Computed values

At the r2SCAN level, Sc₃SbO₇ in R-3c shows an E_f of -3.00 eV/atom.
At the r2SCAN level, KCaPt₂P₂ in Imm2 shows an E_f of -0.86 eV/atom.
At the r2SCAN level, Ti₅Sn₃Se in P6₃/mcm shows an E_f of -0.59 eV/atom.
At the r²SCAN+rVV10 level, GaBr in P-3m1 shows an E_f of -0.45 eV/atom.
According to r2SCAN, HfTa₄C₅ in I4/mmm has an E_f of -0.77 eV/atom.
At the r2SCAN level, LaOs3Si2 in P6/mmm shows an E_f of -0.40 eV/atom.
At the r2SCAN level, LiAgBr2 in Pmn21 shows an E_f of -1.08 eV/atom.
According to r²SCAN+rVV10, RbSrBi in Pnma has an E_f of -0.88 eV/atom.
At the r2SCAN level, Ca₂TaWN₄ in P-6m2 shows an E_f of -1.23 eV/atom.
At the r2SCAN level, BaLuPd₂P₂ in P6₃/mmc shows an E_f of -1.20 eV/atom.
At the r2SCAN level, Cs₂Cd₆As₅ in R3m shows an E_f of -0.32 eV/atom.
According to r²SCAN+rVV10, YAgHg in Pmmm has an E_f of -0.42 eV/atom.
At the vdW-DF3-opt2 level, LiBiOTe in P3m1 shows an E_f of -0.94 eV/atom.
At the r2SCAN level, Bi₆UO₁₂ in R-3 shows an E_f of -1.74 eV/atom.
At the r2SCAN level, Ag₂CdI₄ in I-4 shows an E_f of -0.49 eV/atom.
At the r2SCAN level, KCaF₃ in R-3c shows an E_f of -3.71 eV/atom.